Simulation summary

GdIr4B4 in P42/n, No. 86
functional: r2SCAN meta-GGA
average volume per atom: 12.8 Å³ per atom

Cs2HgCl2 in P4/nmm, No. 129
functional: HSE06 hybrid DFT
computed E_g^dir: 2.34 eV

O4N3H9S2 in P1
functional: r2SCAN meta-GGA
ΔE_f: -0.62 eV per atom

BaUTiO6 in P21/c
functional: r2SCAN+U
computed bandgap energy: 2.55 eV

MgCuAl in Cmcm, No. 63
functional: r2SCAN meta-GGA
ΔE_f: -0.21 eV per atom

MgCuZn in Imma
functional: r2SCAN meta-GGA
elastic shear modulus: 61 GPa
Young modulus: 150 GPa

La5Te3 in P63/mcm, No. 193
functional: r2SCAN+rVV10
computed bandgap energy: 0.00 eV

BaCu2P4 in I4/mmm, No. 139
functional: r2SCAN+rVV10
theoretical density: 4.91 g/cm³
ΔE vs. competing phases: 48 meV/atom
energy of cohesion: 4.07 eV per atom
electronic DOS g(E_F): 0.28 per eV per atom